We ran PW6B95-D3(BJ)//ωB97X-D3(BJ) on the gas-phase reaction WF6 + SiF(OH)(OSiH3)2 → W(OSiF(OSiH3)2)F5 + HF (second reactant: a molecular model of a silanol beside a fluoride; surface modeled: silica) (remark: not checked against measurements) and found that its Δ_rH(298 K) is -14.4 kJ/mol.
When the vapor-phase conversion of MoOF4 and AlCl3 into MoOClF3 and AlCl2F by exchange of ligands is calculated with PW6B95-D3(BJ)//ωB97X-D3(BJ) (remark: not checked against measurements), the Δ_rH(298 K) is -8.6 kJ/mol.
When the gas-phase reaction SiH3OC(CF3)(CHC(CF3)(O)) → SiH3OC(CF3)(CHCO) + CF3 is calculated with PBE0-D3(BJ) (remark: not checked against measurements), the Δ_rH(298 K) is 323.2 kJ/mol and the ΔS_rxn (298 K, 1 bar) is 210 J/(mol K).
We ran rev-vdW-DF2//PBE0-D3(BJ) on the gas-phase reaction cyclo[C(CH3)(SiI3)CHCHCHCH] → cyclo[CHCHCHCHCI(CH3)] + SiI2 (remark: not checked against measurements) and found that its Δ_rH(298 K) is 238.7 kJ/mol.
We ran PBE0-D3(BJ)//ωB97X-D3(BJ) on the gas-phase protolysis Ti(N(CH3)2)4 + HCl → Ti(N(CH3)2)3Cl + HN(CH3)2 (remark: the same calculation in ωB97M-V missed its lab check on transition metals' reaction enthalpies) and found that its Δ_rH(298 K) is -108.4 kJ/mol.
When the gas-phase reaction MoO2Br2 + SiCl(OSiH3)3 → MoO2BrCl + SiBr(OSiH3)3 (second reactant: a molecular model of a chloride; surface modeled: silica) is calculated with PBE0-D3(BJ)//ωB97X-D3(BJ) (remark: not checked against measurements), the Δ_rH(298 K) is 10.9 kJ/mol.
We ran r²SCAN-D4//ωB97X-D3(BJ) on the gas-phase ligand exchange Pt(CH3)2(cod) + BH3 → PtH(CH3)(cod) + BH2CH3 (cod: 1,5-cyclooctadiene) (remark: not checked against measurements) and found that its Δ_rH(298 K) is -53.7 kJ/mol.
We ran PBE0-D3(BJ) on the gas-phase reaction Ge(NEt2)4 + HF → GeF(NEt2)3 + HNEt2 (remark: not checked against measurements) and found that its ΔH_rxn at 298 K is -70.2 kJ/mol and its ΔS_rxn at 298 K and 1 bar is 64 J/(mol K).
We ran PBE0-D3(BJ)//ωB97X-D3(BJ) on the gas-phase reaction MoO2Br2 + cyclo[CH2SiH2CH2SiH2] → MoO2(CH2SiH2CH2SiH2Br)Br (second reactant: a molecular model of a carbosilane ring of two Si; surface modeled: a low-k organosilicate) (remark: not checked against measurements; the new group bends back onto the metal, which a surface may not allow) and found that its Δ_rH(298 K) is -70.6 kJ/mol.
When the gas-phase proton-transfer reaction MoCl4 + CH3OH → Mo(CH3O)Cl3 + HCl is calculated with PW6B95-D3(BJ)//ωB97X-D3(BJ) (remark: the same calculation in ωB97M-V missed its lab check on transition metals' reaction enthalpies), the Δ_rH(298 K) is 16.4 kJ/mol.
When the gas-phase reaction Zn(C2H5)(hfac) → ZnH(hfac) + C2H4 (hfac: hexafluoroacetylacetonate) is calculated with r²SCAN+rVV10//PBE0-D3(BJ) (remark: the same calculation in ωB97M-V missed its lab check), the Δ_rH(298 K) is 108.2 kJ/mol.
We ran PBE0-D3(BJ)//ωB97X-D3(BJ) on the gas-phase protolysis Al(CH3)2Cl + CH3OH → Al(CH3O)(CH3)Cl + CH4 and found that its Δ_rH(298 K) is -133.5 kJ/mol.
When the gas-phase reaction CH3NC(CH3)NCH2 → CH3CNCH3 + CH2N is calculated with CCSD(T)//PBE0-D3(BJ) (remark: not checked against measurements), the Δ_rH(298 K) is 310.6 kJ/mol.
We ran PBE0-D3(BJ)//ωB97X-D3(BJ) on the gas-phase ligand exchange SiH(N(CH3)2)3 + Al(CH3)3 → Si(CH3)(N(CH3)2)3 + AlH(CH3)2 (remark: not checked against measurements) and found that its Δ_rH(298 K) is -1.5 kJ/mol.
We ran PW6B95-D3(BJ)//ωB97X-D3(BJ) on the gas-phase abstraction Ta(CH3)3Cl2 + H → Ta(CH3)3Cl + HCl (remark: the same calculation in ωB97M-V missed its lab check on transition metals' reaction enthalpies; strong spin-orbit coupling is left out) and found that its Δ_rH(298 K) is -3.7 kJ/mol.
When the gas-phase reaction Al(C2H5)2(CH3) → Al(C2H5)2 + CH3 is calculated with ωB97M(2)//PBE0-D3(BJ) (remark: not checked against measurements), the Δ_rH(298 K) is 350.4 kJ/mol.